Computed values

r2SCAN predicts that a (11-20) slab of magnesium hafnium arsenide MgHfAs2 [R-3m, rhombohedral] (5.7 Å thick film) has a work function of 4.4 eV.
PBEsol predicts that a (100) film of Cu-Zn-Al compound Cu5Zn2Al (approximately 7 Å in thickness, {110}-oriented in the parent tetragonal frame, gallium in place of the outermost aluminum) has a work function of 4.5 eV.
HSEsol predicts that a (100) film of LaAg4Al2 (about 10 Å thick (on the ordered crystal's own axes), with Cu for the outermost Ag) has a work function of 3.8 eV.
r2SCAN gives the (10-10) surface of Mn2Ge [P-62m] (11.1 Å film) a work function of 4.2 eV.
PBEsol gives a (101) slab of Fe-Rh-Zn compound Fe4Rh5Zn [P4/mmm, tetragonal] (11.6 Å thick film) a work function of 4.2 eV.
PBEsol predicts that a (100)-oriented Cd5SSe4 surface [Immm, orthorhombic] (5.9 Å thick film) has a work function of 5.0 eV.
HSEsol gives a (001) film of Ir-Rh compound Ir2Rh (approximately 11 Å thick) a work function of 5.6 eV.
r2SCAN predicts that a (11-20) slab of copper zinc telluride CuZnTe2 [P3m1, trigonal] (8.3 Å thick film) has a work function of 5.4 eV.
r2SCAN gives a (110) slab of Mg-Sc-Ni compound Mg2Sc3Ni2 [Cmmm, orthorhombic] (10.8 Å thick film) (remark: doubtful) a work function of 3.6 eV.
WC gives a (100) film of PdZrAs2 (about 8 Å thick (on the ordered crystal's own axes)) a work function of 4.5 eV.
r2SCAN+rVV10 predicts that a (100) slab of Ti-In compound Ti2In5 [P4/mbm, tetragonal] (14.9 Å thick film) has a work function of 3.9 eV.
r2SCAN gives a (11-20) slab of hafnium platinum nickel silicide Hf2PtNiSi2 [R3m, rhombohedral] (6.3 Å thick film) a work function of 4.2 eV.
r2SCAN+D3(BJ) gives the Sb_Te defect (next to 1 Ga and 2 In) in a sheet of In2Ga4Te3S3 (16.7% Sb substitution) (remark: doubtful) a work function of 5.6 eV.
HISS predicts that the (010) surface of La7Bi3N2 [Cmmm] (12.7 Å film) has a work function of 2.5 eV.
HSE12 predicts that a (0001) film of Ta-Ni compound TaNi3 (approximately 13 Å thick, with Co on the outermost Ni sites) (remark: doubtful: the result may owe much to the strain of another method's geometry) has a work function of 4.8 eV.
PBEsol predicts that a (100) slab of Mn-Co-Ni compound Mn2CoNi [I-4m2, tetragonal] (7.0 Å thick film) (remark: doubtful) has a work function of 4.5 eV.
r2SCAN gives the (110) surface of WCr [Pm-3m] (4.2 Å film) a work function of 4.7 eV.
r2SCAN predicts that a (100) slab of Pt-Ni-Cu compound PtNi2Cu5 [I4/mmm, tetragonal] (9.0 Å thick film) has a work function of 4.9 eV.
optPBE-vdW gives a (001) slab of barium nickel germanide BaNiGe [Cmce, orthorhombic] (7.7 Å thick film) a work function of 4.1 eV.
PBEsol gives a (11-20) film of lanthanum palladium copper oxide La2PdCuO6 (approximately 8 Å thick) a work function of 5.5 eV.
PBEsol+D3(BJ) predicts that a (010)-oriented Bi3PS3 surface [P21/m, monoclinic] (6.1 Å thick film) has a work function of 4.7 eV.
HSE06 gives a (11-20) slab of Pd-Au-In-Sn compound PdAu3In3Sn3 [P3m1, trigonal] (6.7 Å thick film) a work function of 4.3 eV.
vdW-DF-cx predicts that a (010) slab of titanium tantalum nitride Ti5TaN6 [C2/m, monoclinic] (9.0 Å thick film) has a work function of 2.8 eV.
r2SCAN gives a (10-11) slab of Sr-In-Ga compound Sr4In2Ga [R-3m, rhombohedral] (14.3 Å thick film) a work function of 2.8 eV.
r2SCAN predicts that a (11-20) slab of calcium vanadium boride CaVB4 [P6/mmm, hexagonal] (9.1 Å thick film) has a work function of 3.3 eV.
PBEsol predicts that a (110) slab of Ag-Cu compound Ag4Cu [Pmmm, orthorhombic] (9.1 Å thick film) has a work function of 4.6 eV.
BEEF-vdW predicts that a (100) slab of Mn-Ga compound Mn2Ga5 [P4/mbm, tetragonal] (13.0 Å thick film) has a work function of 4.3 eV.
HSE03 gives a (110) slab of Zr-Ag compound Zr2Ag3 [I4/mmm, tetragonal] (7.1 Å thick film) a work function of 3.9 eV.
vdW-DF3-opt2 gives a (11-20)-oriented Hf6CN2 surface [P-31m, trigonal] (5.6 Å thick film) a work function of 3.7 eV.
r2SCAN gives the (010) surface of Sc3As2S [Immm] (8.0 Å film) a work function of 3.4 eV.
r2SCAN gives the (11-20) surface of IrCu3Al6 [P3m1] (4.1 Å film) a work function of 4.7 eV.
r2SCAN gives a sheet of palladium tantalum fluoride PdTaF6 [C2/m, monoclinic] (number of layers: 2) a work function of 6.1 eV.